Computed values

Compound, Symmetry, Method, Formation enthalpy [eV/atom]
gallium ruthenium niobium oxide GaRuNbO6, P21/c, r²SCAN, -2.0